Simulation summary

crystal  space group  functional  result
Hf2NSn MAX phase  P6_3/mmc  DFT-r2SCAN  enthalpy of formation -1.10 eV atom⁻¹
IrSSb  Pca2_1  DFT-r2SCAN  enthalpy of formation -0.58 eV atom⁻¹
As2O2Sr3Te4  C2  DFT-r2SCAN  optical permittivity ε_opt 9.71
WTc4  I4/m  DFT-r2SCAN  theoretical density 13.05 g/cm³; decomposition energy (negative if stable) 118 meV atom⁻¹; E_coh per atom 6.48 eV atom⁻¹; electronic DOS g(E_F) 0.92 per eV per atom